First-principles data

| Crystal | Space group | Method | Formation energy [eV/atom] |
|---|---|---|---|
| ScPb2TaS6 | Fm-3m | SevenNet-l3i5 (machine-learned potential) | -0.83 |